Simulation summary

Ga4Al2Sn (P-1) was studied in HSE06, where its calculated bandgap equals 0.0 eV. Within HSE06, Ba6ZnRu2O12 (C2/m) is found to have a calculated bandgap of 2.8 eV. Sr2Pt3GaGe4 (P-4m2) was studied in r²SCAN, where its calculated bandgap equals 0.0 eV. Cs2RhNp2Se6 (P-1) was studied in r2SCAN+rVV10, where its calculated bandgap equals 0.0 eV.